- FeNiAg2 [P4mm]: optPBE-vdW net magnetization 0.9 Bohr magnetons per atom
- Cs2CuF4 [I4/mmm]: r²SCAN net magnetization 0.1 Bohr magnetons per atom
- Ti2MnFeIr2Al2 [P-4m2], on the lattice of Hf2MnFeIr2Al2: r²SCAN+rVV10 net magnetization 0.6 Bohr magnetons per atom
- LaMnWO6 [Cc]: r²SCAN net magnetization 0.4 Bohr magnetons per atom